Simulation summary

r²SCAN+rVV10 gives Ni_i (intralayer) in free-standing monolayer 2H-MoS₂ (remark: the same atoms are lower as another defect; not checked against measurements) a binding energy of the free neutral atom to the sheet (positive if bound) of -1.68 eV.